Computed values

Task: estimate the transition-state theory on r2SCAN+rVV10 result for one CO2 molecule in hydrogenated amorphous silicon carbide (a-SiC:H, 42 at.% H, Si40C44H60 cell) (single-cell bottleneck, center-to-nearest-atom distance 1.73 Å in the pristine glass, closest approach 2.02 Å between O and H) (remark: not checked against measurements; the glass is a bond-switching model; for the intact gas, which may also react with the glass; uncertain by an order of magnitude or more; a real film may be far more permeable).
Answer: decimal logarithm of the permeability P (mol m⁻¹ s⁻¹ Pa⁻¹) of that simulation cell in the dilute-gas limit at 25 °C -35.2, decimal logarithm of the permeability P (mol m⁻¹ s⁻¹ Pa⁻¹) of that simulation cell in the dilute-gas limit at 200 °C -28.2 and decimal logarithm of the permeability P (mol m⁻¹ s⁻¹ Pa⁻¹) of that simulation cell in the dilute-gas limit at 400 °C -24.5

Q: What does r2SCAN+rVV10 give for wurtzite GaN with 33.3% Sc on the cation sublattice, the Sc atoms occupying only every other basal plane (unstressed, Ga32Sc16N48 simulation cell, collective (uniform) polarization switching through a layered hexagonal intermediate structure) (remark: this method missed its lab check; real films switch at far lower fields)?
A: The intrinsic E_c from the steepest slope of the path (forward) is 23.8 MV/cm and the intrinsic coercive field from the maximum slope of the switching path, backward is 23.8 MV/cm.

Task: estimate the DFT (r2SCAN) result for the boron–hydrogen complex (B_Ga–H_i) in zinc-blende GaAs (charge 0, C3v symmetry, local vibrational mode: the 2nd highest of 4, a bend or wag of H across its bond to B, 2-fold degenerate).
Answer: harmonic wavenumber 785 cm^-1, harmonic vibrational frequency (64-site supercell, single k-point) 772 cm^-1 and mode wavenumber in the harmonic approximation (defect B as B-10 rather than B-11) 788 cm^-1

Q: What does PBE0-D3(BJ)//ωB97X-D3(BJ) give for the gas-phase dissociative electron attachment e⁻ + HfCp(NMe2) → HfCp + NMe2⁻ (remark: not checked against measurements)?
A: The minimum energy thermochemically required for the reaction at 0 K is 3.37 eV.

Task: estimate the DFT (r2SCAN) result for a Zn atom (bonded to 4 O at 1.82 to 2.17 Å) in InGaZnO4 in a low-density amorphous state at 4.75 g/cm³ (no defects, quench #8) (remark: such values missed their lab check; a learned potential made the glass).
Answer: ⁶⁷Zn quadrupole coupling C_Q (eQV_zz/h) -35.3 MHz and quadrupole asymmetry parameter η 0.75

Task: estimate the r2SCAN+rVV10 result for O2 on the Co(0001) surface covered by one monolayer of H occupying fcc threefold hollows (coverage 1.19 per nm², reacted: O2H (with H from the surface, on Co)) (remark: not checked against measurements; other products may be lower).
Answer: reaction energy for chemisorption from the gas, with reaction at the surface (negative = exothermic) -1.18 eV

Q: What does r2SCAN-D4/SMD//B3LYP-D4 give for F⁻-induced Si–O scission of Si(OSiH3)2(NH2)-OSiH3 (SiON cluster model) in water (3 additional explicit water molecules, 1 M etchant, associative mechanism) (remark: this method missed its lab check)?
A: The complexation free energy at 25 °C (reactant complex minus separated reactants) is 36.5 kJ mol⁻¹, the G(adduct intermediate) − G(separated reactants) at 25 °C is 20.3 kJ mol⁻¹, the ΔG‡(TS2) with respect to the separated reactants for Si–O bond scission at 25 °C is 64.3 kJ mol⁻¹ and the ΔG(separated reactants → product complex) at 25 °C is -5.2 kJ mol⁻¹.

Q: What does PBE0-D3(BJ)/SMD//B3LYP-D4 with no outer waters and a literature proton hydration energy give for [MoO(O2)2(OH)]⁻ = [MoO2(O2)2]²⁻ + H⁺ (aqueous) (ligand, in any protonation state: peroxide) (remark: the same calculation in ωB97M-V/SMD missed its lab check; the method's mean absolute error on like measurements is 4.1 log units)?
A: The pK_a at 25 °C is 13.5.

Q: What does DFT (PBEsol) give for a 3-atom Cu cluster on Si(111), with one H on each top Si atom (lowest form found, unreacted with the surface) (remark: the same calculation in r2SCAN+rVV10 missed its lab check; rests on an intact structure that is metastable against reacting with the surface)?
A: The per-atom energy with the bulk metal as zero is 1.58 eV and the E_b = (E_slab + n E_atom − E_cluster/slab)/n is 2.49 eV.

Q: What does PBE0-D3(BJ)//ωB97X-D3(BJ) give for gaseous HfCpH2 (name: (cyclopentadienyl)dihydridohafnium) (remark: not checked against measurements; a ground state's spin is unsure)?
A: The EA_ad is 0.38 eV and the vertical detachment energy of the anion is 0.47 eV.

Task: estimate the harmonic transition-state theory on rev-vdW-DF2 result for the surface step Ru(PF3)(ads) → Ru(ads) + PF3(ads) on RuAl(100) with Al termination (remark: this method missed its lab check on barriers).
Answer: 200 °C forward rate constant, log10(k/s⁻¹) -2.8, 300 °C forward rate constant, log10(k/s⁻¹) 0.0 and 400 °C forward rate constant, log10(k/s⁻¹) 2.1

Task: estimate the r2SCAN-D4/SMD//B3LYP-D4 with no outer waters result for the aqueous conversion of [Hf(H3SiO4)2(OH)2(H2O)2] (octahedral, singlet, ligand bound by 2 O, protonated at O ×6) to [Hf(H3SiO4)2(OH)2(H2O)] (trigonal bipyramidal, singlet, ligand bound by 2 O, protonated at O ×6) (balanced by liquid water; ligand, in any protonation state: silicate) (remark: not checked against measurements).
Answer: ΔG°(25 °C) 23.2 kJ mol⁻¹

Task: estimate the r2SCAN ΔSCF on r2SCAN+rVV10 geometries result for a Cl atom (bonded to Si; accepting 2 H bonds from O; one of 2 alike) of intact adsorbed Si2Cl6 on hydroxylated α-Al2O3(0001), with 15.3 bridging OH per nm² (coverage 0.73 per nm²) (remark: not checked against measurements; partly dissociated, with a bond stretched by over 18%; a bond of the surface opens).
Answer: Cl 2p3/2 BE shift (reference: Cl attached to Si in Si2Cl6 vapor) -4.27 eV, initial-state contribution to the chlorine 2p3/2 chemical shift from chlorine bonded to silicon in Si2Cl6 vapour -3.01 eV and final-state contribution to the Cl 2p3/2 core-level shift relative to Cl bonded to Si in gas-phase Si2Cl6 -1.26 eV

Q: What does HSE06 on r2SCAN geometries give for the (111) intrinsic stacking fault in InAs [No. 216] (ε_zz = −3% (z ∥ plane normal), enthalpy at the corresponding fixed σ_zz, repeat distance 48 Å) (remark: not checked against measurements; the cell has little or no gap)?
A: The calculated energy gap E_g of the pristine crystal (no fault) is 0.388 eV.

Task: estimate the B2GP-PLYP-D3(BJ)//ωB97X-D3(BJ) result for gaseous CoCl2Br (name: bromodichlorocobalt) (remark: the triplet is spin-contaminated, so the true gap may differ much).
Answer: triplet energy relative to the quintet (without ZPE) 0.62 eV

Task: estimate the PBEsol + harmonic transition-state theory on rescaled r2SCAN geometries and vibrations result for interstitial fluorine diffusion in Ru [No. 194] (direction of minimum diffusivity, lying in the (001) plane) (remark: not checked against measurements; most of the impurity would be trapped at vacancies, so a measured diffusivity would be lower; reaching this path from the most stable site may cost more).
Answer: common logarithm of the diffusion constant in m² s⁻¹ at 100 °C -18.4, common logarithm of the diffusion constant in m² s⁻¹ at 400 °C -13.0, common logarithm of the diffusion constant in m² s⁻¹ at 800 °C -10.5, apparent activation energy of the diffusion coefficient at 400 °C 0.89 eV and log10 of the diffusion pre-exponential factor D_0 (m²/s) at 400 °C -6.4